Computed values

1. Fe2CoGe in F-43m, Mg substituting for Co, 1 in 8: r²SCAN energy of substitution 1.13 eV
2. Ga5P3Se3 in Pm, chlorine substitutional on selenium (Cl_Se) (3-fold site), 1 out of 9: LDA (remark: doubtful: it includes the strain energy of another functional's geometry) energy of substitution 0.54 eV
3. ZnIn2S2Se2 in P1, Cd substituting for Zn, 1 in 5: GGA-PBEsol energy of substitution 0.27 eV
4. Y6Co2Zn in Immm, hafnium substitutional on yttrium (Hf_Y) (13-fold site), 1 out of 24: optB88-vdW (remark: doubtful: it includes the strain energy of another functional's geometry) energy of substitution 0.31 eV
5. SrCu2O3 in Pmmn, hydrogen substitutional on oxygen (H_O) (6-fold site), 1 out of 24: SOGGA (remark: doubtful: it includes the strain energy of another functional's geometry) energy of substitution 2.52 eV
6. Al6C3N2 in R-3m, fluorine substitutional on nitrogen (F_N), 1 out of 8: optB88-vdW (remark: doubtful: it includes the strain energy of another functional's geometry) energy of substitution 0.16 eV
7. Heusler TiPd2Sn in Fm-3m, silver substitutional on palladium (Ag_Pd), 1 out of 16: r²SCAN+rVV10 energy of substitution 1.34 eV
8. Cu3AsSe4 in I-42m, scandium substitutional on copper (Sc_Cu) (site 1 of 2), 1 out of 12: r²SCAN energy of substitution -2.56 eV